At the PET-OMat-S (machine-learned potential) level, copper indium ditelluride [I4̄2d, No. 122] shows a formation energy of -0.28 eV per atom. Measurements on it find a formation enthalpy of -107.1 kJ/mol.
According to HSE06, a (112̄0)-oriented surface of titanium iridium germanide TiIrGe [P6̄m2, No. 187] (film 6.4 angstroms in thickness) (remark: doubtful: it includes the strain energy of another functional's geometry) has a surface energy of 2.08 J/m².
According to r²SCAN, SrAs2S6 [P-31m] has a formation energy of -0.39 eV per atom.
At the r²SCAN level, a (112̄0)-oriented surface of Sr-Pd-Ga compound SrPdGa₂ [R3̄m, No. 166] (film 6.5 angstroms in thickness) shows a work function of 3.69 eV.
At the HSE06 level, the (100) surface of SrRh2As2 [I4/mmm] (8.1 Å film) (remark: doubtful: it includes the strain energy of another functional's geometry) shows a surface energy of 0.82 J/m².
According to r²SCAN, the radium iron tantalum oxide Ra₂FeTaO₆ [Fm3̄m, No. 225] (remark: not the ground state) has a lattice constant a of 8.224 Å.
At the r2SCAN+rVV10 level, Cd replacing Pb in alpha-plumbous oxide [P4/nmm, No. 129] (1/16 substitution) shows a lattice constant a of 3.996 Å, a lattice constant c of 4.939 Å, a mean distance from the doped site to its 4 nearest neighbours of 2.191 Å and a change in volume per atom of -0.570 %.
According to MS1, Ti replacing Sc (8-fold site) in scandium silicide Sc₅Si₃ [P6₃/mcm, No. 193] (1/30 substitution) has a density of states within about 0.4 eV of the Fermi level of 0.600 states/eV per atom.
At the PET-OMat-S (machine-learned potential) level, Bi replacing Te in a sheet of Pt₃TeSe₅ (1/4 substitution) shows a substitution energy of 0.62 eV.
According to SCAN+rVV10, the potassium cobalt chloride KCoCl₃ [P6₃/mmc, No. 194] has a magnetic moment of 0.60 μB per atom.
According to r2SCAN+SOC, the (100) surface of W7Ag [Cmmm] (7.9 Å film) (remark: doubtful: it includes the strain energy of another functional's geometry) has a surface energy of 3.56 J/m².
According to r2SCAN+rVV10, NaSr4B3N6 [Im-3m] has a calculated widest gap near the Fermi level of 2.405 eV and a calculated gap between filled and empty levels of 2.405 eV.
At the PBEsol level, neutral antisite Ca on the Li sublattice (site 2 of 2) in lithium calcium lead chloride Li₂CaPbCl₆ [R3, No. 146] (30-site supercell, all Δμ = 0 relative to the elemental phases) shows a formation energy of -0.23 eV.
At the HSE06 level, neutral antisite Hf on the Zr sublattice in hafnium zirconium silver nitride Hf₂ZrAgN [P4/mmm, No. 123] (periodic cell with 30 atoms) shows a density of states within about 0.4 eV of the Fermi level of 0.365 states/eV per atom.
At the PBEsol level, the neutral B self-interstitial in platinum boride Pt₅B₂ [P1̄, No. 2] (B-rich case, periodic cell with 28 atoms) shows a formation energy of 0.23 eV.
At the r2SCAN+rVV10 level, the Hf-Co-Cu-Au compound Hf₃Co₂CuAu₂ [Ama2, No. 40] (remark: doubtful: it includes the strain energy of another functional's geometry) shows a formation energy of -0.39 eV per atom.
At the HSE06 level, a (100)-oriented surface of Mn-Fe-Ni compound Mn₂FeNi [I4̄m2, No. 119] (film 7.0 angstroms in thickness) shows a calculated band gap of 0.00 eV.
According to HSE06, a (010)-oriented surface of CsOsNO₃ [Pnma, No. 62] (film 7.3 angstroms in thickness) has an electron affinity of 3.38 eV.
According to PBEsol, the (110) surface of Mn4FePtNi4 [P4/m] (14.1 Å film) (remark: doubtful: the cells may differ in a second way, such as a distortion that only some of them made, so their differences needn't come from the stated change) has a surface energy of 2.19 J/m².
At the r2SCAN+D3(BJ) level, Ta₂V₂CN₃ [P3m1, No. 156] shows a density of states within about 0.4 eV of the Fermi level of 0.636 states/eV per atom.
According to rev-vdW-DF2, Sn₂SiGeS₄Se₄ [P1, No. 1] has a calculated band gap of 0.21 eV.
According to r²SCAN, P replacing O (site 4 of 6) in aluminum orthoniobate [P2, No. 3] (1/24 substitution) has a substitution energy of 6.09 eV.
According to r²SCAN, the sodium cadmium indium sulfide NaCd₂InS₄ [I4̄2m, No. 121] has a median energy of the optical transitions of 6.224 eV.
According to HSE12s+SOC, the Y-Sc-Ru-Ag compound YScRuAg [P4mm, No. 99] (remark: doubtful) has a mean Fermi velocity of 6.125 10⁵ m/s.